Relaxed structures from a DFT study of these cases, among others:
- the reaction HF(g) → HF(surface, split or whole) on β-Si3N4(10-10) with 4.5 NH2 and 4.5 NH per nm², after adsorbing 0.8 HF per nm²
- the removal of one surface atom as NH3(g) on β-Si3N4(10-10) with 4.5 NH2 and 4.5 NH per nm², after adsorbing 0.8 HF per nm²
- the reaction HF(g) → HF(surface, split or whole) on β-Si3N4(10-10) with 4.5 NH2 and 4.5 NH per nm², after adsorbing 1.5 HF per nm²
- the removal of one surface atom as NH3(g) on β-Si3N4(10-10) with 4.5 NH2 and 4.5 NH per nm², after adsorbing 1.5 HF per nm²
- the reaction HF(g) → HF(surface, split or whole) on β-Si3N4(10-10) with 4.5 NH2 and 4.5 NH per nm², after adsorbing 3.0 HF per nm²
- the removal of one surface atom as NH3(g) on β-Si3N4(10-10) with 4.5 NH2 and 4.5 NH per nm², after adsorbing 3.0 HF per nm²
- the reaction HF(g) → HF(surface, split or whole) on β-Si3N4(10-10) with 4.5 NH2 and 4.5 NH per nm², after adsorbing 4.5 HF per nm²
- the removal of one surface atom as NH3(g) on β-Si3N4(10-10) with 4.5 NH2 and 4.5 NH per nm², after adsorbing 4.5 HF per nm²

They can include metastable forms and reference structures, such as a clean host or a free molecule. Learned potentials proposed many of the starting structures, and made any amorphous part.

The surface at one coverage (FH31N54Si36), relaxed in r2SCAN+rVV10 with the first 48 atoms held:
122
Lattice="11.5584 0 0 -1.5723 11.451 0 0 0 29" pbc="T T F"
H 10.957 0.417 2
H 8.768 2.325 2
H 6.58 4.234 2
H 4.391 6.142 2
H 2.203 8.051 2
H 0.014 9.96 2
H 4.838 0.961 3.159
H 2.649 2.869 3.159
H 0.461 4.778 3.159
H 9.831 6.686 3.159
H 7.642 8.595 3.159
H 5.454 10.504 3.159
Si 10.872 0.317 3.477
Si 8.683 2.225 3.477
Si 6.495 4.134 3.477
Si 4.306 6.042 3.477
Si 2.118 7.951 3.477
Si -0.071 9.859 3.477
N 5.232 0.477 3.955
N 9.247 0.663 3.975
N 3.044 2.386 3.955
N 7.058 2.571 3.975
N 0.855 4.294 3.955
N 4.87 4.48 3.975
N 10.225 6.203 3.955
N 2.681 6.388 3.975
N 8.037 8.111 3.955
N 0.493 8.297 3.975
N 5.848 10.02 3.955
N 9.863 10.205 3.975
N 0.355 1.511 4.179
N 9.725 3.42 4.179
N 7.536 5.328 4.179
N 5.348 7.237 4.179
N 3.159 9.145 4.179
N 0.971 11.054 4.179
Si 1.998 1.187 4.629
Si -0.191 3.095 4.629
Si 9.18 5.003 4.629
Si 6.991 6.912 4.629
Si 4.803 8.82 4.629
Si 2.614 10.729 4.629
Si 6.138 1.516 4.997
Si 3.95 3.425 4.997
Si 1.761 5.333 4.997
Si -0.427 7.242 4.997
Si 8.943 9.15 4.997
Si 6.754 11.059 4.997
N 7.255 0.597 5.948
N 5.064 2.507 5.946
N 2.874 4.411 5.942
N 0.693 6.321 5.946
N 10.066 8.231 5.947
N 7.874 10.138 5.945
N 2.106 1.279 6.359
N -0.082 3.196 6.36
N 9.281 5.103 6.361
N 7.105 7.021 6.357
N 4.913 8.928 6.356
N 2.708 10.813 6.353
Si 3.232 0.365 7.314
Si 1.042 2.272 7.312
Si 10.413 4.186 7.316
Si 8.228 6.1 7.316
Si 6.05 8.018 7.3
Si 3.854 9.926 7.303
Si 7.373 0.738 7.677
Si 5.185 2.634 7.674
Si 3 4.543 7.661
Si 0.808 6.465 7.67
Si 10.192 8.374 7.674
Si 7.999 10.284 7.671
N 9.016 0.41 8.141
N 4.635 4.221 8.134
N 2.456 6.127 8.133
N 0.275 8.045 8.15
N 9.637 9.953 8.138
N 6.823 2.319 8.157
N 4.156 1.422 8.29
N 1.96 3.345 8.273
N -0.231 5.261 8.289
N 9.148 7.164 8.303
N 6.966 9.066 8.308
N 4.772 10.971 8.301
N 0.154 1.246 8.394
N 9.517 3.158 8.391
N 7.321 5.076 8.393
N 5.141 6.975 8.353
N 2.957 8.88 8.366
N 0.771 10.786 8.395
Si 5.684 5.395 8.831
Si 3.516 7.316 8.752
Si 10.078 1.576 8.856
Si 7.885 3.491 8.862
Si 1.334 9.222 8.873
Si -0.86 11.115 8.858
H 6.467 9.349 9.142
H 4.343 1.101 9.236
H -0.619 5.44 9.204
H 8.684 7.423 9.163
H 4.385 11.143 9.228
H 1.919 3.206 9.271
F 3.425 7.173 10.364
N 5.534 5.164 10.544
N 10.002 1.309 10.565
N 7.817 3.261 10.578
N 1.376 9.135 10.598
N -0.915 10.84 10.562
H 9.084 1.545 10.933
H 6.914 3.554 10.945
H 4.576 5.137 10.868
H 1.884 8.352 10.985
H 0.467 9.236 11.033
H 9.738 11.076 10.957
N 4.967 0.023 11.091
H 10.688 1.835 11.093
H 8.531 3.777 11.08
H 6.023 5.847 11.112
H 2.686 10.733 11.081
H -0.197 11.327 11.087
H 4.201 11.108 11.584
H 4.615 0.785 11.661

The surface at one coverage (F2H32N54Si36), relaxed in r2SCAN+rVV10 with the first 48 atoms held:
124
Lattice="11.5584 0 0 -1.5723 11.451 0 0 0 29" pbc="T T F"
H 10.957 0.417 2
H 8.768 2.325 2
H 6.58 4.234 2
H 4.391 6.142 2
H 2.203 8.051 2
H 0.014 9.96 2
H 4.838 0.961 3.159
H 2.649 2.869 3.159
H 0.461 4.778 3.159
H 9.831 6.686 3.159
H 7.642 8.595 3.159
H 5.454 10.504 3.159
Si 10.872 0.317 3.477
Si 8.683 2.225 3.477
Si 6.495 4.134 3.477
Si 4.306 6.042 3.477
Si 2.118 7.951 3.477
Si -0.071 9.859 3.477
N 5.232 0.477 3.955
N 9.247 0.663 3.975
N 3.044 2.386 3.955
N 7.058 2.571 3.975
N 0.855 4.294 3.955
N 4.87 4.48 3.975
N 10.225 6.203 3.955
N 2.681 6.388 3.975
N 8.037 8.111 3.955
N 0.493 8.297 3.975
N 5.848 10.02 3.955
N 9.863 10.205 3.975
N 0.355 1.511 4.179
N 9.725 3.42 4.179
N 7.536 5.328 4.179
N 5.348 7.237 4.179
N 3.159 9.145 4.179
N 0.971 11.054 4.179
Si 1.998 1.187 4.629
Si -0.191 3.095 4.629
Si 9.18 5.003 4.629
Si 6.991 6.912 4.629
Si 4.803 8.82 4.629
Si 2.614 10.729 4.629
Si 6.138 1.516 4.997
Si 3.95 3.425 4.997
Si 1.761 5.333 4.997
Si -0.427 7.242 4.997
Si 8.943 9.15 4.997
Si 6.754 11.059 4.997
N 7.255 0.591 5.947
N 5.063 2.5 5.946
N 2.88 4.414 5.944
N 0.697 6.323 5.943
N 10.061 8.228 5.947
N 7.874 10.138 5.951
N 2.086 1.276 6.353
N -0.09 3.201 6.364
N 9.286 5.112 6.36
N 7.095 7.024 6.358
N 4.908 8.931 6.355
N 2.711 10.83 6.354
Si 3.223 0.377 7.309
Si 1.033 2.27 7.315
Si 10.405 4.181 7.32
Si 8.22 6.097 7.301
Si 6.031 8.014 7.305
Si 3.84 9.917 7.3
Si 7.371 0.723 7.675
Si 5.161 2.612 7.677
Si 2.99 4.542 7.671
Si 0.813 6.439 7.67
Si 10.169 8.369 7.672
Si 7.995 10.281 7.68
N 6.805 2.293 8.143
N 2.453 6.127 8.142
N 0.248 8.014 8.144
N 9.008 0.404 8.159
N 4.63 4.203 8.154
N 9.631 9.942 8.157
N 4.136 1.411 8.302
N 1.946 3.345 8.269
N 7.308 5.056 8.349
N -0.259 5.263 8.326
N 5.12 6.965 8.35
N 9.137 7.147 8.317
N 2.925 8.87 8.342
N 6.96 9.055 8.307
N 4.769 10.951 8.305
N 0.133 1.242 8.386
N 9.485 3.157 8.38
N 0.742 10.771 8.351
Si 1.305 9.214 8.747
Si 7.851 3.474 8.833
Si 5.683 5.402 8.763
Si 10.065 1.584 8.866
Si 3.5 7.316 8.857
Si -0.87 11.131 8.877
H 10.666 5.705 8.988
H 8.606 7.466 9.118
H 6.501 9.301 9.175
H 4.322 11.184 9.182
H 3.833 1.517 9.284
H 1.84 3.298 9.276
H 0.752 4.746 10.359
F 5.59 5.317 10.373
F 1.236 9.066 10.36
N 7.691 3.244 10.54
N 10.037 1.367 10.577
N 3.448 7.222 10.57
N -0.825 11.05 10.594
H 6.736 3.12 10.853
H 9.154 1.657 10.986
H 2.117 5.371 10.972
H -0.33 10.267 10.998
H 9.842 11.202 11.049
H 2.341 1.083 11.081
N 3.114 1.751 11.099
H 10.788 1.852 11.055
H 8.12 3.948 11.127
N 1.467 4.589 11.067
H 4.262 6.907 11.072
H 2.902 7.889 11.089
H 2.699 2.675 11.223
H 3.658 1.552 11.93
H 1.022 4.689 11.972

The surface at one coverage (F4H34N54Si36), relaxed in r2SCAN+rVV10 with the first 48 atoms held:
128
Lattice="11.5584 0 0 -1.5723 11.451 0 0 0 29" pbc="T T F"
H 10.957 0.417 2
H 8.768 2.325 2
H 6.58 4.234 2
H 4.391 6.142 2
H 2.203 8.051 2
H 0.014 9.96 2
H 4.838 0.961 3.159
H 2.649 2.869 3.159
H 0.461 4.778 3.159
H 9.831 6.686 3.159
H 7.642 8.595 3.159
H 5.454 10.504 3.159
Si 10.872 0.317 3.477
Si 8.683 2.225 3.477
Si 6.495 4.134 3.477
Si 4.306 6.042 3.477
Si 2.118 7.951 3.477
Si -0.071 9.859 3.477
N 5.232 0.477 3.955
N 9.247 0.663 3.975
N 3.044 2.386 3.955
N 7.058 2.571 3.975
N 0.855 4.294 3.955
N 4.87 4.48 3.975
N 10.225 6.203 3.955
N 2.681 6.388 3.975
N 8.037 8.111 3.955
N 0.493 8.297 3.975
N 5.848 10.02 3.955
N 9.863 10.205 3.975
N 0.355 1.511 4.179
N 9.725 3.42 4.179
N 7.536 5.328 4.179
N 5.348 7.237 4.179
N 3.159 9.145 4.179
N 0.971 11.054 4.179
Si 1.998 1.187 4.629
Si -0.191 3.095 4.629
Si 9.18 5.003 4.629
Si 6.991 6.912 4.629
Si 4.803 8.82 4.629
Si 2.614 10.729 4.629
Si 6.138 1.516 4.997
Si 3.95 3.425 4.997
Si 1.761 5.333 4.997
Si -0.427 7.242 4.997
Si 8.943 9.15 4.997
Si 6.754 11.059 4.997
N 7.255 0.602 5.947
N 5.066 2.507 5.949
N 2.877 4.414 5.949
N 10.059 8.233 5.947
N 7.871 10.137 5.947
N 0.689 6.325 5.95
N 2.125 1.296 6.357
N -0.087 3.181 6.352
N 9.303 5.107 6.358
N 7.097 7.001 6.355
N 4.915 8.913 6.354
N 2.726 10.821 6.353
Si 3.258 0.385 7.303
Si 1.066 2.297 7.3
Si 10.428 4.196 7.307
Si 8.238 6.105 7.306
Si 6.046 8.011 7.31
Si 3.868 9.923 7.312
Si 7.366 0.725 7.679
Si 5.207 2.639 7.675
Si 3.002 4.557 7.677
Si 0.822 6.449 7.68
Si 10.178 8.36 7.673
Si 7.987 10.261 7.674
N 9.021 0.398 8.131
N 4.651 4.223 8.132
N 0.264 8.036 8.14
N 9.64 9.948 8.15
N 6.847 2.321 8.161
N 2.463 6.136 8.168
N 4.162 1.44 8.291
N 1.961 3.356 8.286
N -0.215 5.241 8.31
N 9.143 7.164 8.281
N 6.955 9.065 8.289
N 4.76 10.983 8.291
N 0.153 1.254 8.364
N 9.524 3.149 8.366
N 7.332 5.067 8.372
N 5.139 6.972 8.373
N 2.942 8.88 8.359
N 0.767 10.797 8.366
Si 10.073 1.581 8.757
Si 5.702 5.411 8.762
Si 1.321 9.225 8.771
Si -0.863 11.138 8.782
Si 7.902 3.509 8.863
Si 3.518 7.332 8.872
H 4.323 1.13 9.238
H 0.073 4.811 9.185
H 1.71 3.376 9.269
H 9.131 6.996 9.283
H 7.008 8.898 9.29
H 4.833 10.752 9.297
F 9.963 1.438 10.363
F 5.592 5.266 10.373
F 1.211 9.094 10.372
F -0.963 11.039 10.382
N 7.924 3.516 10.592
N 3.522 7.336 10.591
H 10.511 6.118 10.677
H 8.262 2.672 11.036
H 7.074 3.826 11.043
H 9.12 5.329 11.039
H 8.866 9.792 11.007
N 0.362 3.509 11.073
H 3.989 6.578 11.067
H 2.674 7.607 11.067
H 8.562 8.197 11.142
H 4.554 9.244 11.07
N 5.059 10.131 11.09
H 0.493 2.506 11.163
H 10.921 3.657 11.175
N 9.624 6.21 11.162
H 6.048 9.898 11.167
N 8.147 9.122 11.267
H 0.804 3.939 11.878
H 4.788 10.616 11.937
H 9.828 6.315 12.149
H 8.017 9.231 12.267

The surface at one coverage (F6H36N54Si36), relaxed in r2SCAN+rVV10 with the first 48 atoms held:
132
Lattice="11.5584 0 0 -1.5723 11.451 0 0 0 29" pbc="T T F"
H 10.957 0.417 2
H 8.768 2.325 2
H 6.58 4.234 2
H 4.391 6.142 2
H 2.203 8.051 2
H 0.014 9.96 2
H 4.838 0.961 3.159
H 2.649 2.869 3.159
H 0.461 4.778 3.159
H 9.831 6.686 3.159
H 7.642 8.595 3.159
H 5.454 10.504 3.159
Si 10.872 0.317 3.477
Si 8.683 2.225 3.477
Si 6.495 4.134 3.477
Si 4.306 6.042 3.477
Si 2.118 7.951 3.477
Si -0.071 9.859 3.477
N 5.232 0.477 3.955
N 9.247 0.663 3.975
N 3.044 2.386 3.955
N 7.058 2.571 3.975
N 0.855 4.294 3.955
N 4.87 4.48 3.975
N 10.225 6.203 3.955
N 2.681 6.388 3.975
N 8.037 8.111 3.955
N 0.493 8.297 3.975
N 5.848 10.02 3.955
N 9.863 10.205 3.975
N 0.355 1.511 4.179
N 9.725 3.42 4.179
N 7.536 5.328 4.179
N 5.348 7.237 4.179
N 3.159 9.145 4.179
N 0.971 11.054 4.179
Si 1.998 1.187 4.629
Si -0.191 3.095 4.629
Si 9.18 5.003 4.629
Si 6.991 6.912 4.629
Si 4.803 8.82 4.629
Si 2.614 10.729 4.629
Si 6.138 1.516 4.997
Si 3.95 3.425 4.997
Si 1.761 5.333 4.997
Si -0.427 7.242 4.997
Si 8.943 9.15 4.997
Si 6.754 11.059 4.997
N 7.256 0.6 5.946
N 5.065 2.505 5.95
N 2.879 4.417 5.946
N 0.688 6.323 5.95
N 10.06 8.234 5.946
N 7.87 10.14 5.95
N 2.114 1.282 6.355
N -0.074 3.189 6.355
N 9.295 5.099 6.355
N 7.107 7.006 6.355
N 4.918 8.916 6.355
N 2.73 10.823 6.355
Si 3.256 0.388 7.307
Si 1.067 2.294 7.308
Si 10.437 4.205 7.307
Si 8.249 6.111 7.309
Si 6.06 8.022 7.307
Si 3.872 9.928 7.309
Si 7.379 0.732 7.672
Si 5.19 2.632 7.679
Si 3.002 4.549 7.672
Si 0.813 6.449 7.679
Si 10.183 8.366 7.672
Si 7.994 10.266 7.679
N 9.027 0.407 8.142
N 6.841 2.32 8.143
N 4.65 4.224 8.143
N 2.464 6.137 8.142
N 0.273 8.041 8.142
N 9.646 9.954 8.142
N 4.153 1.439 8.296
N 1.967 3.352 8.286
N -0.224 5.256 8.296
N 9.149 7.169 8.286
N 6.958 9.073 8.296
N 4.772 10.986 8.286
N 0.156 1.255 8.376
N 9.524 3.162 8.367
N 7.337 5.072 8.376
N 5.147 6.979 8.367
N 2.961 8.889 8.376
N 0.77 10.796 8.367
Si 10.081 1.594 8.777
Si 7.894 3.503 8.799
Si 5.704 5.411 8.777
Si 3.517 7.32 8.799
Si 1.327 9.228 8.777
Si -0.86 11.137 8.799
H 4.215 1.195 9.286
H 2.057 3.16 9.281
H -0.163 5.012 9.286
H 9.239 6.977 9.281
H 7.019 8.829 9.286
H 4.862 10.793 9.281
F 9.97 1.475 10.378
F 7.802 3.374 10.389
F 5.593 5.291 10.378
F 3.425 7.191 10.389
F 1.216 9.108 10.378
F -0.952 11.008 10.389
H 8.142 0.241 10.96
H 3.516 2.448 11.037
H 3.764 4.058 10.959
H 10.696 6.264 11.037
H -0.613 7.874 10.959
H 6.321 10.082 11.037
H 5.293 0.039 11.084
H 10.905 3.383 11.101
H 0.914 3.856 11.085
H 6.527 7.2 11.101
H 8.095 7.673 11.085
H 2.153 11.017 11.1
N 4.335 0.37 11.213
N 3.072 3.353 11.196
N -0.044 4.187 11.214
N 10.253 7.169 11.197
N 7.138 8.004 11.214
N 5.878 10.987 11.197
H 4.263 0.636 12.189
H 2.938 3.425 12.199
H -0.115 4.452 12.19
H 10.119 7.242 12.2
H 7.066 8.271 12.19
H 5.743 11.059 12.2

The surface at one coverage (F8H38N54Si36), relaxed in r2SCAN+rVV10 with the first 48 atoms held:
136
Lattice="11.5584 0 0 -1.5723 11.451 0 0 0 29" pbc="T T F"
H 10.957 0.417 2
H 8.768 2.325 2
H 6.58 4.234 2
H 4.391 6.142 2
H 2.203 8.051 2
H 0.014 9.96 2
H 4.838 0.961 3.159
H 2.649 2.869 3.159
H 0.461 4.778 3.159
H 9.831 6.686 3.159
H 7.642 8.595 3.159
H 5.454 10.504 3.159
Si 10.872 0.317 3.477
Si 8.683 2.225 3.477
Si 6.495 4.134 3.477
Si 4.306 6.042 3.477
Si 2.118 7.951 3.477
Si -0.071 9.859 3.477
N 5.232 0.477 3.955
N 9.247 0.663 3.975
N 3.044 2.386 3.955
N 7.058 2.571 3.975
N 0.855 4.294 3.955
N 4.87 4.48 3.975
N 10.225 6.203 3.955
N 2.681 6.388 3.975
N 8.037 8.111 3.955
N 0.493 8.297 3.975
N 5.848 10.02 3.955
N 9.863 10.205 3.975
N 0.355 1.511 4.179
N 9.725 3.42 4.179
N 7.536 5.328 4.179
N 5.348 7.237 4.179
N 3.159 9.145 4.179
N 0.971 11.054 4.179
Si 1.998 1.187 4.629
Si -0.191 3.095 4.629
Si 9.18 5.003 4.629
Si 6.991 6.912 4.629
Si 4.803 8.82 4.629
Si 2.614 10.729 4.629
Si 6.138 1.516 4.997
Si 3.95 3.425 4.997
Si 1.761 5.333 4.997
Si -0.427 7.242 4.997
Si 8.943 9.15 4.997
Si 6.754 11.059 4.997
N 7.259 0.602 5.947
N 5.065 2.505 5.947
N 2.875 4.411 5.946
N 0.691 6.321 5.949
N 10.062 8.232 5.952
N 7.874 10.138 5.952
N 2.733 10.827 6.349
N 2.122 1.299 6.352
N -0.077 3.208 6.353
N 9.284 5.111 6.357
N 7.094 7.012 6.36
N 4.898 8.898 6.353
Si 3.267 0.397 7.3
Si 1.067 2.307 7.293
Si 10.433 4.217 7.31
Si 8.242 6.12 7.317
Si 6.047 8.019 7.31
Si 3.864 9.926 7.302
Si 7.369 0.721 7.678
Si 5.184 2.627 7.678
Si 3.007 4.555 7.667
Si 0.804 6.446 7.681
Si 10.177 8.355 7.684
Si 7.984 10.266 7.682
N 6.835 2.314 8.143
N 4.651 4.227 8.123
N 2.463 6.136 8.135
N 0.269 8.037 8.146
N 9.019 0.401 8.16
N 9.637 9.949 8.16
N 0.148 1.259 8.342
N 4.16 1.432 8.3
N 1.972 3.355 8.28
N -0.228 5.257 8.301
N 9.131 7.176 8.304
N 6.942 9.076 8.304
N 0.767 10.788 8.327
N 4.773 10.969 8.283
N 9.514 3.16 8.358
N 7.329 5.072 8.381
N 5.142 6.983 8.393
N 2.95 8.886 8.368
Si -0.85 11.146 8.743
Si 10.078 1.599 8.771
Si 7.885 3.5 8.787
Si 5.695 5.405 8.778
Si 3.504 7.322 8.792
Si 1.321 9.229 8.774
H 6.575 9.219 9.243
H 4.293 1.105 9.269
H 1.87 3.264 9.28
H -0.53 5.312 9.287
H 8.838 7.287 9.278
H 4.897 10.664 9.255
F 10.014 1.46 10.375
F 7.805 3.354 10.385
F 5.57 5.247 10.378
F 3.399 7.177 10.388
F 1.209 9.132 10.375
F -0.89 11.068 10.357
F 5.291 9.854 10.753
N 4.439 0.225 11.045
H 3.543 10.914 11.015
N 10.205 5.314 11.079
H 9.51 6.061 11.114
F 8.38 7.7 11.104
H 9.712 4.442 11.242
H 9.057 10.78 11.26
H 1.979 11.278 11.328
H 5.564 8.619 11.393
H 5.376 6.907 11.456
H 6.946 7.569 11.548
H 8.348 9.27 11.487
H 4.737 0.86 11.777
N 5.919 7.681 11.827
H 5.771 11.247 11.799
H 8.111 1.246 11.929
H -0.724 5.453 11.86
N 8.569 10.197 11.937
H -0.108 8.756 12.151
H 10.069 7.92 12.32
H 7.734 10.737 12.287
N 7.902 0.386 12.425
H 9.264 9.951 12.658
H 5.829 7.696 12.835
N -0.841 8.531 12.817
H 7.332 0.63 13.226
H -0.408 7.985 13.552
